Calculated properties

## SnGeTe3, In substituting for Ge in a sheet, 1 in 6
r2SCAN+SOC results
remark: doubtful: it includes the strain energy of another functional's geometry
substitution energy: -0.2 eV

## Mg3Ru2Ga3 intermetallic in P-62m, No. 189, neutral Ru-site vacancy, 24-atom cell
DFT-PBEsol results
density of states within about 0.4 eV of the Fermi level: 0.449 states/eV per atom

## HfPdAu2 intermetallic in Pmmn, No. 59, (001) surface plane, 10.0 Å film
HISS results
remark: doubtful: it includes the strain energy of another functional's geometry
surface energy: 1.5 J/m2

## MoNiAl10 intermetallic in R-3, No. 148, Mn substituting for Ni, 1 in 4
DFT (r2SCAN) results
density of states within about 0.4 eV of the Fermi level: 0.444 states/eV per atom

## Pd5Ag4 intermetallic in I4/mmm, No. 139, neutral Pd-site vacancy (next to 6 Ag and 6 Pd), 27-atom cell
hybrid DFT (HSE06) results
density of states within about 0.4 eV of the Fermi level: 0.395 states/eV per atom

## 2H-SnS2 in P-3m1, No. 164, Li substituting for Sn, 16.7% Li
r2SCAN+rVV10 results
net spin moment of the cell: 3 μB
largest spin moment on one atom: 0.390 μB

## In2Al5P5As2 in R3m, neutral As vacancy (site 2 of 2), 42-atom cell, from the pure elements
DFT-PBEsol results
remark: doubtful: it relaxed to a cell whose proportions differ from the given one's by over 8%
defect formation energy: 3.9 eV

## Rh2Ni5Al7 intermetallic in P2/m, No. 10, neutral Ni-on-Al antisite defect (site 4 of 4), 28-atom cell
DFT (r2SCAN) results
mean outward shift of the defect site's first shell of neighbours: 0.004 Å
largest shift of a host atom: 0.044 Å

## linzhiite (FeSi2), As substituting for Fe, 1 in 8
OFR2 results
density of states within about 0.4 eV of the Fermi level: 0.351 states/eV per atom
spin polarisation near the Fermi level: 30.98 %
net spin moment of the cell: 3.557 μB
largest spin moment on one atom: 0.831 μB

## PtAg15 intermetallic in P-6m2, No. 187, neutral Ag-site vacancy (site 2 of 5), 32-atom cell
DFT-PBEsol results
density of states within about 0.4 eV of the Fermi level: 0.310 states/eV per atom

## FePt2 in I4/mmm, (001) surface, 17.0 Å film
MS-B86bl results
density of states within about 0.2 eV of the Fermi level: 0.665 states/eV per atom
spin polarisation near the Fermi level: -31.05 %
largest spin moment on one atom: 3.189 μB

## vanadium aluminum germanide (V12Al3Ge) in Pmmm, No. 47
r2SCAN+SOC results
density of states within about 0.4 eV of the Fermi level: 1.288 states/eV per atom

## Sr5MgIn4 intermetallic, thin (110)-oriented layer, about 9 Å thick, with Hg for the outermost In
MS1 results
remark: doubtful
density of states within about 0.2 eV of the Fermi level: 0.713 states/eV per atom

## Ta2MoZn in P4/mmm, Ga substituting for Zn, 1 in 8
MACE-MPA-0 (machine-learned potential) results
substitution energy: -0.5 eV

## Hf2Pt2S3Se5, sheet
DFT (r2SCAN) results
calculated widest gap near the Fermi level: 0.811 eV
calculated gap between filled and empty levels: 0.811 eV

## CuPt-type PdAg
DFT-PBEsol results
density of states within about 0.4 eV of the Fermi level: 0.498 states/eV per atom